A Pd-on-Ge substitution in cristobalite-like GeSe2 (No. 122) was studied in DD-RSH-CAM, where its ZPL for capture of a valence-band hole (initial charge state -2) equals 1.74 eV, its Franck–Condon shift for hole capture at charge -2 equals 0.37 eV, its average phonon energy ⟨ħω⟩ for hole trapping at a defect of charge -2 equals 18 meV, its lower bound on the Huang–Rhys factor S for hole capture in charge state -2 equals 20.5, its classical nonradiative hole-trapping barrier (defect charge -2 before capture) equals 1.29 eV and its emission maximum assuming radiative hole capture by a center of charge -2 equals 1.38 eV.

Within DFT-HSE06, Au on Al's site in GaAl3P4 (P-43m) (an ordered alloy) is found to have a 0–0 transition energy for electron capture starting from charge state 0 of 1.38 eV, a Franck-Condon shift dFC for capture of an electron by a center of charge 0 of 0.18 eV, an average phonon energy ⟨ħω⟩ for electron trapping at a defect of charge 0 of 35 meV, a lower-bound estimate of the Huang–Rhys parameter S for electron trapping in charge state 0 of 5.1, a configuration-coordinate crossing-point barrier for electron capture by the 0 charge state of 2.03 eV and a peak photon energy emitted if electron capture by the 0 charge state is radiative of 1.20 eV.

A Ni-on-Cd substitution in Mg3CdTe4 (No. 215) (ordered alloy) was studied in r²SCAN+rVV10 with HSE06 band edges (remark: this method missed its lab check on levels), where its ZPL for capture of a valence-band hole (initial charge state -1) equals 1.83 eV, its Franck–Condon shift for hole capture at charge -1 equals 0.19 eV, its average phonon energy ⟨ħω⟩ for hole trapping at a defect of charge -1 equals 29 meV, its lower bound on the Huang–Rhys factor S for hole capture in charge state -1 equals 6.7, its classical nonradiative hole-trapping barrier (defect charge -1 before capture) equals 3.53 eV and its emission FWHM at 300 K for hole capture in charge state -1 equals 0.25 eV.

Within DFT-HSE06, a vanadium-on-Zn substitution in ZnTe (remark: this method missed its lab check on levels) is found to have a 0–0 transition energy for electron capture starting from charge state +1 of 1.76 eV, a Franck-Condon shift dFC for capture of an electron by a center of charge +1 of 0.29 eV, an average phonon energy ⟨ħω⟩ for electron trapping at a defect of charge +1 of 18 meV, a lower-bound estimate of the Huang–Rhys parameter S for electron trapping in charge state +1 of 16.8, a configuration-coordinate crossing-point barrier for electron capture by the +1 charge state of 1.83 eV and a peak photon energy emitted if electron capture by the +1 charge state is radiative of 1.47 eV.